{"compound": "Cr₂CdTe₄", "space_group": "Fd-3m, no. 227", "method": "r2SCAN meta-GGA", "shear modulus [GPa]": 23, "Young's modulus [GPa]": 60}
{"compound": "Pt₂LaSi₂", "space_group": "P4/nmm, no. 129", "method": "r2SCAN meta-GGA", "shear modulus [GPa]": 57, "Young's modulus [GPa]": 151}
{"compound": "Ca12Be17O29", "space_group": "F-43m", "method": "r2SCAN meta-GGA", "shear modulus [GPa]": 66, "Young's modulus [GPa]": 166}
{"compound": "Cu₂GeTeSe₂", "space_group": "Imm2, no. 44", "method": "r2SCAN meta-GGA", "shear modulus [GPa]": 29, "Young's modulus [GPa]": 75}